Within optB86b-vdW on r2SCAN geometries, sodium impurity atoms dissolved in CW₂ (space group P3̄1m) (chemical potentials bounded by the elemental phases or spontaneous vacancy formation, competing compounds not considered) (remark: the same calculation in r2SCAN missed its lab check) is found to have an equilibrium activation energy for diffusion by the W vacancy mechanism, relative to its most stable site (W-rich limit) of 4.81 eV and a Q (V_W mechanism, equilibrium, C-rich, from the most stable site) of 4.73 eV.

Within PBEsol on r2SCAN geometries, vanadium impurity atoms dissolved in Si₂W (space group I4/mmm) (chemical potentials bounded by the elemental phases or spontaneous vacancy formation, competing compounds not considered) (remark: the same calculation in r2SCAN missed its lab check; may not be converged with the cell's size; this route is in doubt) is found to have an equilibrium activation energy for diffusion by the W vacancy mechanism, relative to its most stable site (W-rich limit) of 9.99 eV and a Q (V_W mechanism, equilibrium, Si-rich, from the most stable site) of 8.65 eV.

Calcium impurity atoms dissolved in CW (space group P6̄m2) (chemical potentials bounded by the elemental phases or spontaneous vacancy formation, competing compounds not considered) was studied in optB86b-vdW on r2SCAN geometries (remark: the same calculation in r2SCAN missed its lab check; may not be converged with the cell's size; this route is in doubt), where its equilibrium activation energy for diffusion by the W vacancy mechanism, relative to its most stable site (W-rich limit) equals 9.45 eV and its Q (V_W mechanism, equilibrium, C-rich, from the most stable site) equals 8.96 eV.